Calculated properties

| Crystal | Symmetry | Case | Method | Remark | Result | experiment |
|---|---|---|---|---|---|---|
| sinoite (disilicon dinitride oxide) | - | (010)-oriented surface, 8.2 Å thick layer | HSE06@PBE | - | calculated minimum direct band gap 4.596 eV | - |
| CoNiAl₂ | #4 | Al_Ni (q = 0) defect, 32-site supercell | r²SCAN | - | electronic density of states near the Fermi level (within about 0.4 eV) 0.573 states/eV per atom | - |
| YCo₂Au₂As₂ | #6 | - | GGA-PBEsol | - | magnetic moment 0.02 μB per atom | - |
| ordered GaTe₀.₂₅Se₀.₇₅ | #156 | Va_Se (q = 0) defect (site 2 of 3), 32-site supercell | PBE+D3(BJ) | doubtful | calculated widest DOS gap near the Fermi level EF 0.245 eV | - |
| zinc-blende gallium arsenide | - | - | HSE06@PBE | - | calculated Eg 1.13 eV | band gap 1.42 eV (300 K) |
| Mo₃SeS₅ | #8 | 2D sheet, 1-layer-thick film | HSE06@PBE | doubtful | electron affinity (EA) 3.48 eV | - |
| MgGeTi2O6 | R3 | - | r²SCAN | - | directionally averaged hole effective mass (harmonic mean) 3.263 m0 | - |
| Li₂Zn | #160 | - | GGA-PBE | - | lattice parameter a 2.834 angstrom; c 21.39 angstrom; D_calc 2.654 g/cc; average distance from each atom to its closest neighbor 2.814 angstrom; separation of the closest pair of atoms 2.813 angstrom | - |
| rock-salt tin carbide | - | Li_Sn defect, 1 in every 16 substituted | SevenNet-l3i5 (machine-learned potential) | - | energy of substitution -1.26 eV | - |
| Mo₃SnTe₈ | #6 | 2D sheet, 1-layer-thick film | PBE+D3(BJ) | - | electronic density of states near the Fermi level (within about 0.2 eV) 0.447 states/eV per atom | - |
| NiAs-type titanium monosulfide (10-10) surface | - | 5.5 Å thick layer | DFT-LDA | - | electronic density of states near the Fermi level (within about 0.2 eV) 0.660 states/eV per atom | - |
| ordered InP₀.₄As₀.₆ (11-20) surface | #160 | 8.6 Å thick layer | rVV10 | - | VBM depth below vacuum 5.11 eV | - |
| Sc₃Ga₂AlN₆ | #8 | Va_Sc (q = 0) defect (site 1 of 3), 36-site supercell | r2SCAN+rVV10 | - | total spin magnetic moment of the cell 2.999 μB; maximum atom-resolved spin moment 0.631 μB | - |
| B20 PtAl (110) surface | #198 | 10.4 Å thick layer | PW91 | - | electron work function 4.46 eV | - |
| PtSSe | #11 | 2D sheet, 1-layer-thick film | PBE+D3(BJ) | - | electron affinity (EA) 4.42 eV | - |
| ordered AlAs₀.₅Sb₀.₅ (11-20) surface | #156 | 8.4 Å thick layer | PBE0@PBE | - | electron affinity (EA) 3.30 eV | - |
| Cs₂PbSnICl₅ | #47 | - | GGA-PBE | - | D_calc 3.771 g/cc; average distance from each atom to its closest neighbor 3.062 angstrom; lattice parameter a 5.661 angstrom; lattice constant b 6.153 angstrom; c 11.33 angstrom; mean interatomic distance between chlorine and its 2 nearest neighbouring atoms 2.880 angstrom | - |
| LaYScAlO₆ | #146 | - | vdW-DF-C09 | doubtful: the cell and its end members may not have kept one structure | E_mix (ref. La₂ScAlO₆ and Y₂ScAlO₆, both R-3) 9.524 meV per atom | - |
| CuCrBr₄ | #10 | - | rVV10 | - | electronic density of states near the Fermi level (within about 0.2 eV) 0.466 states/eV per atom; spin polarisation of the electronic states near the Fermi level 87.30 %; maximum atom-resolved spin moment 2.869 μB | - |
| ordered AlP₀.₆Sb₀.₄ (100) surface | #119 | 4.1 Å thick layer | GGA-PBE | - | calculated minimum direct band gap 1.189 eV | - |
| Ag₁₁CuSn₄ | #42 | - | optB86b-vdW | - | electronic density of states near the Fermi level (within about 0.4 eV) 0.278 states/eV per atom | - |
| InGaPSb | R3m | (11-20) surface, 8.6 Å film | PBE+D3(BJ) | doubtful: it includes the strain energy of another functional's geometry | surface energy per unit area 0.46 J/m2 | - |
| LiBeAs (100) surface | #129 | 5.6 Å thick layer | GGA-PBE | - | average distance from each atom to its closest neighbor 2.357 angstrom; z_max − z_min of the slab's atomic positions 4.079 angstrom; separation of the closest pair of atoms 2.182 angstrom | - |
| L12 CoPd₃ | - | - | LDA (VWN) | - | magnetic moment 0.77 μB per atom | CoPd3 (phase not stated): saturation moment per atom 0.84 μB |